## the reaction NH* → H* + N* on Al/Cu-terminated η2-CuAl(001) (axes b < c < a)
rev-vdW-DF2 results
N-H distance in the transition state (breaking bond): 1.69 Å
magnitude of the transition state's imaginary frequency (rigid slab): 1101 cm-1
net Bader charge on the adsorbate in the transition state: -2.05 e
zero-point correction to the forward barrier: -0.17 eV

## N2H4(ads) → NH2NH(ads) + H(ads) on the Rh(100) surface
rev-vdW-DF2 results
N-H distance in the transition state (breaking bond): 1.52 Å
magnitude of the transition state's imaginary frequency (rigid slab): 1157 cm-1
net Bader charge on the adsorbate in the transition state: -0.06 e
zero-point correction to the forward barrier: -0.23 eV

## the reaction NH3* + I* → NH2* + HI* on Si/Ti-terminated Ti5Si3(0001)
rev-vdW-DF2 results
remark: the saddle has no imaginary mode on a rigid slab; the program warned about an electronic state; the barrier may be too low, as DFT didn't follow the whole path; a much lower path may exist
N-H distance in the transition state (breaking bond): 2.06 Å
H-I distance in the transition state (forming bond): 1.66 Å
net Bader charge on the adsorbate in the transition state: -0.71 e
zero-point correction to the forward barrier: -0.21 eV

## elementary step CHCHNH* → CHCHN* + H* at the Co/Si-terminated (110) surface of CoSi2
rev-vdW-DF2 results
N-H distance in the transition state (breaking bond): 1.50 Å
magnitude of the transition state's imaginary frequency (rigid slab): 1129 cm-1
net Bader charge on the adsorbate in the transition state: -1.77 e
zero-point correction to the forward barrier: -0.21 eV

## reaction NH* + O* → OH* + N* on Al-terminated D023-ZrAl3(110)
rev-vdW-DF2 results
N-H distance in the transition state (breaking bond): 1.64 Å
H-O distance in the transition state (forming bond): 1.08 Å
magnitude of the transition state's imaginary frequency (rigid slab): 266 cm-1
net Bader charge on the adsorbate in the transition state: -3.05 e
zero-point correction to the forward barrier: -0.09 eV

## the reaction NH3* + Cl* → NH2* + HCl* on Si-terminated Mo5Si3(110)
rev-vdW-DF2 results
N-H distance in the transition state (breaking bond): 1.43 Å
H-Cl distance in the transition state (forming bond): 1.50 Å
magnitude of the transition state's imaginary frequency (rigid slab): 740 cm-1
net Bader charge on the adsorbate in the transition state: -0.53 e
zero-point correction to the forward barrier: -0.18 eV

## CH3NH* → CH3N* + H* on Si-terminated HfSi(210) (b < c < a)
rev-vdW-DF2 results
N-H distance in the transition state (breaking bond): 1.38 Å
magnitude of the transition state's imaginary frequency (rigid slab): 1265 cm-1
net Bader charge on the adsorbate in the transition state: -1.20 e
zero-point correction to the forward barrier: -0.18 eV

## NH3* → NH2* + H* on Mo(321) already carrying 2.7 × 10¹⁴ CH2CHCH2/cm², 1.11 nm² cell
rev-vdW-DF2 results
N-H distance in the transition state (breaking bond): 1.34 Å
magnitude of the transition state's imaginary frequency (rigid slab): 1296 cm-1
net Bader charge on the adsorbate in the transition state: -0.30 e
zero-point correction to the forward barrier: -0.17 eV